Calculated properties

DFT (PBEsol) gives Cr substituting for Co in TaCo2 (Fd-3m) (1 in 16) (remark: doubtful) a net spin moment of the cell of 1.304 μB and a largest spin moment on one atom of 0.126 μB. DFT (LDA) predicts that Ta substituting for Ti in HfTi2Pt4Sb4 (I-42m) (1 in 8) (remark: doubtful) has a net spin moment of the cell of 0.275 μB and a largest spin moment on one atom of 0.057 μB. DFT (r2SCAN) gives the neutral point defect Sn_Sb in Cd2Sn2As3Sb (No. 5) (supercell size: 32 atoms) (remark: doubtful) a net spin moment of the cell of 0.222 μB and a largest spin moment on one atom of 0.058 μB. hybrid DFT (HSE06) predicts that Ga6Al15Si2P19 (No. 1) (pair in the far arrangement) (remark: doubtful) has a net spin moment of the cell of 0.500 μB and a largest spin moment on one atom of 0.089 μB. DFT (r2SCAN) gives the point defect Cr_Y in YVO4 (No. 141) (1 of 8 replaced) a net spin moment of the cell of 3 μB and a largest spin moment on one atom of 2.593 μB. DFT (r2SCAN) predicts that the neutral point defect V_Cl in B1 KCl (supercell size: 32 atoms) has a net spin moment of the cell of 1.002 μB and a largest spin moment on one atom of 0.011 μB. DFT (PBEsol) gives the point defect Sb_Si in ZnIn6SiN8 (No. 111) (1 of 4 replaced) (remark: doubtful) a net spin moment of the cell of 0.492 μB and a largest spin moment on one atom of 0.024 μB. DFT (PBEsol) gives the neutral point defect V_La in La3CrAlS7 (No. 173) (supercell size: 24 atoms) (remark: doubtful: the cell isn't fully relaxed) a net spin moment of the cell of 5.015 μB and a largest spin moment on one atom of 2.315 μB. AM05 predicts that the neutral point defect V_Sn in Mg3CdSn2O8 (No. 12) (supercell size: 28 atoms) has a net spin moment of the cell of 3.999 μB and a largest spin moment on one atom of 0.602 μB. DFT (r2SCAN) gives the point defect Mn_Cu in AgCu2PS4 (No. 31) (1 of 8 replaced) a net spin moment of the cell of 4 μB and a largest spin moment on one atom of 3.984 μB. LDA+U gives Au substituting for Ni in HNiOCl (Cm) (1 in 9) a net spin moment of the cell of 17 μB and a largest spin moment on one atom of 1.680 μB. optB88-vdW gives substitutional vanadium on the Ga site in hexagonal InGaO3 (1 of 6 replaced) a net spin moment of the cell of 1.933 μB and a largest spin moment on one atom of 1.702 μB.